| Compound | Symmetry | System | Theory | Remark | Result | measured |
|---|---|---|---|---|---|---|
| Mg6ZnO7 | R-3m | -2.25% biaxial strain in the (10-10) plane, other dimensions held | PBEsol | - | calculated band-gap energy 3.77 eV | - |
| Pt4GeSi3 | Pmc21 | +1% uniaxial strain along [010] | PBE | - | mean atomic volume 15.8 A^3/atom | - |
| In₂Au₂PdSb | #115 | - | LDA+SOC | - | DOS near E_F (about ±0.2 eV) 0.379 states/eV per atom | - |
| ScY | #187 | - | PBEsol | - | DOS near E_F (about ±0.2 eV) 1.902 states/eV per atom; ⟨v_F⟩ 2.609 10⁵ m/s | - |
| Sr2MnFeO6 | P4/mmm | +0.75% shear strain between [110] and [001] | SevenNet-l3i5 (machine-learned potential) | - | strain-induced change in total energy 0.159 meV atom⁻¹; σ_shear 0.576 GPa | - |
| Co₂RuSi₆ | #164 | - | SevenNet-l3i5 (machine-learned potential) | - | arithmetic mean of the Voigt and Reuss shear moduli 22.59 GPa; Young's modulus E in the Hill approximation 64.84 GPa; elastic stiffness constant C11 187.9 GPa; elastic stiffness constant C12 144.7 GPa; elastic stiffness constant C13 152.5 GPa; elastic stiffness constant C33 228.5 GPa | - |
| ordered Cs₀.₅Na₀.₅F | #123 | - | revPBE | - | CBM effective mass 0.54 m0 | - |
| Al₃ScC₃ | #194 | (0001) biaxial strain, ε_∥ = +2.25%, ε_⊥ = 0 | r²SCAN | without LO-TO splitting | top zone-centre optical mode 836 cm-1 | - |
| RuTe₂ | #205 | - | optB88-vdW | - | lowest zone-centre optic mode frequency (negative when imaginary) 97.90 cm-1 | - |
| ordered In₀.₂Ga₀.₈As₀.₂Sb₀.₈ | #160 | -1% equibiaxial strain in (0001) | PBEsol | - | cell parameter a 4.276 Å; c 53.36 Å; D_calc 5.635 g/cc; average nearest-neighbor distance ⟨d_NN⟩ 2.616 Å; minimum first-shell coordination distance d_min of As 2.567 Å; distance from arsenic to the furthest atom in its first coordination sphere 2.627 Å | - |
| CdSn3Cu2O6 | P4mm | - | MACE-MPA-0 (machine-learned potential) | doubtful: it includes the strain energy of another functional's geometry | formation energy from the elements -1.01 eV atom⁻¹ | - |
| HgCuAgI₄ | #16 | (001) biaxial strain, ε_∥ = +2%, ε_⊥ = 0 | GFN1-xTB (tight binding) | - | calculated lowest direct bandgap 2.867 eV | - |
| 15R-SiC | #160 | - | PBE | - | static ε_r 10.5 | static permittivity 9.66 (15R, in the basal plane, 300 K) |
| MoTi | #65 | shear strain of +1.2% between the [100] and [010] directions | PET-MAD-S 1.6 (machine-learned potential) | - | strain-induced change in total energy 0.387 meV atom⁻¹; σ_shear 0.645 GPa | - |
| RhMn₃N | #221 | - | PET-OMat-S (machine-learned potential) | - | mean atomic volume 11.9 A^3/atom | - |
| GaAgO₂ | #123 | - | PBE+D3(BJ) | doubtful | DOS near E_F (about ±0.2 eV) 0.206 states/eV per atom | - |